{"formula": "Sn2GeGa", "sg": "Cm, #8", "xc": "GGA-PBEsol", "Ga-site bond length averaged over the 5 nearest neighbours [Å]": 2.831}